C8H7ClO2Ru in P-1, +1% equibiaxial strain in (001) by HSE06+D3(BJ) -> calculated Eg^dir 4.012 eV
trigonal K2GeF6, ε_biax = +2.4% in the (0001) plane, all other strains zero by HSE06@PBE -> calculated Eg^dir 8.323 eV
Si2H2Cl4 in P2_1/c, uniaxial [001] strain of +1.5%, laterally clamped by hybrid DFT (HSE06) -> calculated Eg^dir 5.808 eV
In2Se5 in Cc by rev-vdW-DF2 -> calculated Eg^dir 0.974 eV